crystal  system  method  remark  result
isolated neutral P–Zn atom pair  lowest-energy state found, zero impact parameter, as a function of c.m. collision energy  scalar-relativistic PBE0  not checked against measurements  distance of closest approach (at 1000 eV) 0.4771 Å; distance of closest approach (at 3000 eV) 0.3188 Å
Σ27 (115)[1-10] symmetric tilt grain boundary in CsCl-type RhAl  -  RPBE  not checked against measurements  grain boundary energy 1.231 J/m²